Computed values

[r²SCAN+rVV10] perovskite SrTiO₃ supercell of 4 formula units with 1 Ti replaced by Sc and another 1 by Nb, relaxed to zero stress, lowest-energy configuration sampled, SG P1 (remark: not checked against measurements): calculated VBM–CBM gap = 2.65 eV
[HSE06 on r²SCAN+rVV10 geometries] wurtzite AlN doped with 4.17% B on the cation sites, (0001) thin film, +2% epitaxial strain, one Al₄₆B₂N₄₈ SQS supercell, lowest unconstrained path found for ferroelectric switching of 48 f.u.: calculated VBM–CBM gap (at the transition state) = 4.93 eV
[DD-PBE0 on r²SCAN+rVV10 geometries] perovskite SrTiO₃:Ba (4 Ba_Sr per 8 f.u.), one quasi-random cell, (001) film at -2% biaxial strain, space group P42mc (remark: not checked against measurements; for one orientation of the dopants): calculated VBM–CBM gap = 3.41 eV
[HSE06 on r²SCAN+rVV10 geometries] polar orthorhombic (Pca21) Hf0.5Zr0.5O2 with Al on 6.25% of the cation sites and compensating vacancies on 1.56% of the O sites, (001) film at -3% biaxial strain, one quasi-random Hf15Zr15Al2O63 cell, uniform polarization reversal with oxygen crossing the cation planes, through Pbcm: calculated VBM–CBM gap (at the transition state) = 4.91 eV
[HSE06 on r²SCAN+rVV10 geometries] tetragonal (P42/nmc) HfO2, clamped to the polar phase's (111) plane at -3% biaxial strain, in its own lowest orientation (remark: not checked against measurements; the tetragonal cell is distorted, and is tetragonal only on average): calculated VBM–CBM gap = 6.62 eV
[HSE06 on r²SCAN+rVV10 geometries] anatase TiO2 with 4 Hf for Ti in 8 formula units, one quasi-random cell, stress-free, space group P21 (remark: not checked against measurements): calculated VBM–CBM gap = 3.85 eV
[DFT (PBEsol)] Al-doped monoclinic HfO₂ (P21/c) with Al on 6.25% of cation sites and charge-compensating vacancies on 1.56% of O sites, coherent with the (001) plane of the polar phase at +1% biaxial strain, in its own most stable orientation, one SQS supercell (Hf₃₀Al₂O₆₃) (remark: not checked against measurements): calculated VBM–CBM gap (counting any defect levels) = 3.97 eV
[HSE06 hybrid DFT] Hf₀.₅Zr₀.₅O₂ in the tetragonal P42/nmc phase with 12.5% scandium and 12.5% tantalum substitution on the cation sublattice, stress-free, Hf₁₂Zr₁₂Sc₄Ta₄O₆₄ SQS supercell, one configuration (remark: not checked against measurements; the tetragonal cell is distorted, and is tetragonal only on average): calculated VBM–CBM gap (counting any defect levels) = 5.54 eV
[r²SCAN+rVV10] wurtzite ZnO with Na on 25% of the cation sites and Ga on 25% of the cation sites, stress-free, one quasi-random Zn24Na12Ga12O48 cell (remark: the same calculation in HSE06 missed its lab check): calculated VBM–CBM gap (counting any defect levels) = 0.57 eV
[DFT-LDA] Hf₀.₅Zr₀.₅O₂ + 12.5 at.% Y (cation basis), orthorhombic Pbca, antipolar, with 3.12% of O sites empty to balance the dopant charge, stress-free, Hf₁₄Zr₁₄Y₄O₆₂ SQS supercell, one configuration (remark: not checked against measurements): calculated VBM–CBM gap (counting any defect levels) = 3.79 eV
[DFT (PBEsol)] polar orthorhombic (Pca21) ZrO2 with Tb on 6.25% of the cation sites and compensating vacancies on 1.56% of the O sites, stress-free, one quasi-random Zr30Tb2O63 cell (remark: not checked against measurements; 4f levels left out): calculated VBM–CBM gap (counting any defect levels) = 3.49 eV
[DD-PBE0 on r²SCAN+rVV10 geometries] Er/F co-substituted rutile TiO₂ (1 Ti-site Er and 1 O-site F per 8 f.u.), lowest-energy arrangement identified, zero stress, space group Cm (No. 8) (remark: not checked against measurements; 4f levels left out): calculated VBM–CBM gap = 3.54 eV
[HSE06 on r²SCAN+rVV10 geometries] Ti:HfO₂ in the non-polar Pbcn phase, 6.25% Ti on cation sites, coherent with the (111) plane of the polar phase at +1% biaxial strain, in its own most stable orientation, one SQS supercell (Hf₃₀Ti₂O₆₄) (remark: not checked against measurements): calculated VBM–CBM gap (counting any defect levels) = 5.21 eV
[r2SCAN meta-GGA] Si-doped m-ZrO₂ (P21/c), 6.25 cat% Si, coherent with the (111) plane of the polar phase at +3% biaxial strain, in its own most stable orientation, one SQS supercell (Zr₃₀Si₂O₆₄) (remark: not checked against measurements): calculated VBM–CBM gap (counting any defect levels) = 4.12 eV
[HSE06 on r²SCAN+rVV10 geometries] zb-GaN:Dy with Dy on 8.33% of cation sites, stress-free, Ga₄₄Dy₄N₄₈ SQS supercell, one configuration (remark: this method missed its lab check; 4f levels left out): calculated VBM–CBM gap (counting any defect levels) = 3.07 eV
[HSE06 hybrid DFT] polar orthorhombic (Pca21) ZrO2 with Ba on 3.12% of the cation sites and compensating vacancies on 1.56% of the O sites, stress-free, one quasi-random Zr31BaO63 cell (remark: not checked against measurements): calculated VBM–CBM gap (counting any defect levels) = 5.32 eV